First-principles data

Calculations on the first intermediate in the aqueous cleavage of the Sc-O bond of Sc(OH)2(H2O)-OSc(OH)2(H2O) (a cluster model of Sc2O3) by H2O2 (keeping its O-O bond) (3 further explicit waters, etchant at 1 mol/L, a path on which the metal first binds the new group; at this point: with the bond whole and a new group other than water on the metal) with ωB97M-V/SMD//B3LYP-D4 yield a Sc–O(leaving group) Wiberg bond index of 0.39, an intrinsic atomic orbital partial charge on the central scandium atom of 1.35 e and a net atomic charge of the leaving O from IAO population analysis of -0.84 e.

Calculations on the second intermediate species formed when an aqueous HF2⁻ ion breaks the scandium–oxygen bond of the Sc2O3 model compound Sc(OH)2(H2O)-OSc(OH)2(H2O) (3 further explicit waters, etchant at 1 mol/L, a path on which the metal first binds the new group; at this point: with the bond whole and a new group other than water on the metal) with ωB97M-V/SMD//B3LYP-D4 yield a Sc–O(leaving group) Wiberg bond index of 0.41, an intrinsic atomic orbital partial charge on the central scandium atom of 1.38 e and a net atomic charge of the leaving O from IAO population analysis of -0.87 e.

With ωB97M-V/SMD//B3LYP-D4, we obtain for the transition state in the aqueous cleavage of the Sc-O bond of Sc(OH)F(H2O)-OSc(OH)2(H2O) (a cluster model of Sc2O3) by water (3 further explicit waters, in pure water, hydrolysis; at this point: Sc-O breaks) a Sc–O(leaving group) Wiberg bond index of 0.06, an intrinsic atomic orbital partial charge on the central scandium atom of 1.45 e and a net atomic charge of the leaving O from IAO population analysis of -0.88 e.

With ωB97M-V/SMD//B3LYP-D4, we obtain for the intermediate in the aqueous cleavage of the Sc-O bond of Sc(OH)2(H2O)-OSc(OH)2(H2O) (a cluster model of Sc2O3) by HF with H3O⁺ (3 further explicit waters, etchant at 1 mol/L, its parts already together, a path on which the metal first binds the new group; at this point: with the bond whole and a new group other than water on the metal) a Sc–O(leaving group) Wiberg bond index of 0.48, an intrinsic atomic orbital partial charge on the central scandium atom of 1.42 e, a net atomic charge of the leaving O from IAO population analysis of -0.83 e and a WBI of the newly formed Sc–F bond of 0.65.